Calculated properties

We ran LAK on r²SCAN geometries on an In atom (bonded to 5 O; 3.99 Å from the defect) at an O vacancy (charge 0; the missing O was bonded to 1 In, 1 Ga and 2 Zn; nearest metals In at 1.9 Å, Zn at 2.0 Å, Zn at 2.2 Å, Ga at 2.3 Å and Zn at 3.6 Å) in amorphous InGaZnO4 of low density (5.53 g/cm³) (remark: such values missed their lab check, which had only other elements; a learned potential made the glass) and found that its ¹¹⁵In NQCC (C_Q) is 86 MHz.